At the DFT-PBEsol level, Ni2B (I4/mcm) (+2% biaxial strain in the (001) plane, other dimensions held) shows a lowest zone-center optical phonon frequency (negative if imaginary) of 140.0 cm^-1.